Calculated properties

DFT-PBE predicts that a sheet of SnSSe (remark: doubtful) has an ionization potential (IP) of 6.40 eV.

PET-OMAD-S (machine-learned potential) gives ordered Si0.5Ge0.5 in Pmma a G_VRH of 45.07 GPa, a polycrystalline Young's modulus (Hill) of 113.0 GPa, a Poisson's ratio ν_H in the Hill approximation of 0.254, a Vickers hardness (empirical model) of 6.805 GPa, a longitudinal sound velocity v_l (polycrystalline) of 5.888 km/s and a S-wave velocity of the polycrystalline material of 3.383 km/s.